Calculated properties

| Formula | Space group | System | Theory | Remark | Result |
|---|---|---|---|---|---|
| ordered Si0.5Ge0.5 | #44 | neutral V(Si) (site 4 of 5), 50-atom cell | DFT-PBE | doubtful | net spin magnetic moment per cell 0.249 Bohr magnetons; maximum local spin moment 0.029 Bohr magnetons |
| Al1 Mg1 O4 Sc1 | #160 | Ge(Al), under +0.5% of biaxial strain in the (0001) plane (on the ordered crystal's own axes), 1 in 4 | DFT-PBEsol | doubtful | net spin magnetic moment per cell 0.122 Bohr magnetons; maximum local spin moment 0.087 Bohr magnetons |
| B1 P1 | #44 | neutral V(B), under -1.2% of biaxial strain in the (110) plane, 32-atom cell | DFT-PBEsol | doubtful: the moment doesn't fit the electron count, so bands are partly filled on this k-mesh | net spin magnetic moment per cell 1.519 Bohr magnetons; maximum local spin moment 0.130 Bohr magnetons |
| Al2 C1 Te1 | #160 | neutral V(C), 28-atom cell | DFT-PBEsol | doubtful: the moment doesn't fit the electron count, so bands are partly filled on this k-mesh | net spin magnetic moment per cell 0.656 Bohr magnetons; maximum local spin moment 0.024 Bohr magnetons |
| Mo2 S1 Se2 Te1 | #164 | Sb(Se) (site 1 of 2), 1 in 12 | DFT (LDA) | doubtful | net spin magnetic moment per cell 0.000 Bohr magnetons; maximum local spin moment 0.000 Bohr magnetons |
| Ga2 Ni1 S4 | - | neutral V(Ni) in a sheet, 28-atom cell | LDA+U | - | net spin magnetic moment per cell 4.08 Bohr magnetons; maximum local spin moment 1.364 Bohr magnetons |
| luzonite-type In0.75Ga0.25As | #215 | neutral Ga(As), 32-atom cell | DFT-PBEsol | doubtful: the moment doesn't fit the electron count, so bands are partly filled on this k-mesh | net spin magnetic moment per cell 0.794 Bohr magnetons; maximum local spin moment 0.105 Bohr magnetons |
| c-BN | - | zinc-on-boron substitution, 1/27 substitution | r²SCAN+rVV10 | doubtful: the moment doesn't fit the electron count, so bands are partly filled on this k-mesh | net spin magnetic moment per cell 0.791 Bohr magnetons; maximum local spin moment 0.075 Bohr magnetons |
| rutile-type MnF2 | - | neutral V(Mn), 24-atom cell | DFT-PBEsol | doubtful: the moment doesn't fit the electron count, so bands are partly filled on this k-mesh | net spin magnetic moment per cell 3.928 Bohr magnetons; maximum local spin moment 4.053 Bohr magnetons |
| ordered In0.5Ga0.5P | #160 | Hg(In) (site 1 of 2), 1 in 8 | RPBE | doubtful: the moment doesn't fit the electron count, so bands are partly filled on this k-mesh | net spin magnetic moment per cell 0.554 Bohr magnetons; maximum local spin moment 0.050 Bohr magnetons |
| Ge1 N4 Si2 | #9 | neutral V(N) (site 2 of 4), 28-atom cell | DFT-PBEsol | - | net spin magnetic moment per cell 1 Bohr magnetons; maximum local spin moment 0.223 Bohr magnetons |
| ordered Hf0.5Ti0.5O2 | #11 | neutral F(i), 24-atom cell | DFT-PBE | - | net spin magnetic moment per cell 1.001 Bohr magnetons; maximum local spin moment 0.124 Bohr magnetons |
| NbVO5 | Cc | N substituting for O (site 3 of 5), 5% N | DFT-r2SCAN | - | net spin magnetic moment per cell 1 Bohr magnetons; maximum local spin moment 0.578 Bohr magnetons |
| Nb1 O5 Ta1 | #26 | N(O) (site 1 of 5), 10% N | revTPSS | - | net spin magnetic moment per cell 1 Bohr magnetons; maximum local spin moment 0.541 Bohr magnetons |
| Ag1 Co2 Cu1 | #187 | Au(Co) (next to 6 Co and 6 Cu), 25% Au | DFT-PBE | doubtful | net spin magnetic moment per cell 4.946 Bohr magnetons |
| B1 Ga1 P2 | #160 | neutral V(Ga), 28-atom cell | PBEsol+D3 | doubtful | net spin magnetic moment per cell 0.232 Bohr magnetons; maximum local spin moment 0.019 Bohr magnetons |
| alpha-LiAlO2 | - | Cd(Al), under +1% of biaxial strain in the (0001) plane ({111} on the underlying cubic axes), 7.69% Cd | DFT-PBEsol | - | net spin magnetic moment per cell 1 Bohr magnetons; maximum local spin moment 0.129 Bohr magnetons |
| ordered Sn0.25Si0.75 | #156 | neutral V(Si) (next to 1 Si and 3 Sn), 36-atom cell | DFT-PBEsol | doubtful | net spin magnetic moment per cell 0.236 Bohr magnetons; maximum local spin moment 0.022 Bohr magnetons |
| Ga4 S1 Se2 Te1 | #156 | neutral H(i), 32-atom cell | PBE+D3(BJ) | doubtful | net spin magnetic moment per cell 0.445 Bohr magnetons; maximum local spin moment 0.017 Bohr magnetons |
| Br1 Cr1 S1 | #59 | neutral V(S), 36-atom cell | DFT-r2SCAN | - | net spin magnetic moment per cell 38 Bohr magnetons; maximum local spin moment 3.099 Bohr magnetons |
| La1 Nb2 O8 Y1 | #5 | Ti(Nb) (site 2 of 2), 1 in 4 | r²SCAN+D3(BJ) | doubtful | net spin magnetic moment per cell 1 Bohr magnetons; maximum local spin moment 0.176 Bohr magnetons |
| ordered AlTe0.5Se0.5 | - | As(Te) (site 3 of 3) in a sheet, 16.7% As | DFT-PBEsol | - | net spin magnetic moment per cell 1 Bohr magnetons; maximum local spin moment 0.169 Bohr magnetons |
| ordered GeS0.5Te0.5 | #6 | Al(Ge) (2-fold site), under +0.8% of biaxial strain in the (001) plane (on the ordered crystal's own axes), 1 in 16 | DFT-PBE | doubtful: the moment doesn't fit the electron count, so bands are partly filled on this k-mesh | net spin magnetic moment per cell 0.598 Bohr magnetons; maximum local spin moment 0.069 Bohr magnetons |
| Cl3 Sc1 | #148 | Zr(Sc), 25% Zr | DFT (LDA) | - | net spin magnetic moment per cell 1 Bohr magnetons; maximum local spin moment 0.628 Bohr magnetons |
| ordered Mg0.5Cd0.5Te | #156 | neutral V(Mg), 36-atom cell | DFT-PBEsol | doubtful | net spin magnetic moment per cell 0.484 Bohr magnetons; maximum local spin moment 0.047 Bohr magnetons |
| rutile MgF2 | P42/mnm | neutral Mg vacancy, under +1.5% of biaxial strain in the (001) plane, 24-atom cell | TPSS | - | net spin magnetic moment per cell 2 Bohr magnetons; maximum local spin moment 0.383 Bohr magnetons |
| Mg1 O6 Sn2 Zn1 | #146 | neutral V(Sn) (site 2 of 2), 40-atom cell | DFT (LDA) | - | net spin magnetic moment per cell 4 Bohr magnetons; maximum local spin moment 0.555 Bohr magnetons |
| rock-salt AlN | - | neutral N(i), 32-atom cell | DFT-PBEsol | - | net spin magnetic moment per cell 1 Bohr magnetons; maximum local spin moment 0.261 Bohr magnetons |
| Al2 Ga1 N4 Sc1 | #6 | Si(Al) (site 2 of 2), 1 in 8 | DFT (LDA) | - | net spin magnetic moment per cell 0.926 Bohr magnetons; maximum local spin moment 0.337 Bohr magnetons |
| Ga2TeSe | - | neutral Se-on-Ga antisite (next to 1 Ga and 3 Te) in a sheet, 64-atom cell | DFT-PBE | - | net spin magnetic moment per cell 1 Bohr magnetons; maximum local spin moment 0.196 Bohr magnetons |
| LaH2F | P6/mmm | neutral F vacancy, 32-atom cell | DFT-r2SCAN | - | net spin magnetic moment per cell 1 Bohr magnetons; maximum local spin moment 0.056 Bohr magnetons |
| As4 Cs1 F13 | #82 | O(F) (site 2 of 4), 1 in 26 | DFT-r2SCAN | - | net spin magnetic moment per cell 1 Bohr magnetons; maximum local spin moment 0.156 Bohr magnetons |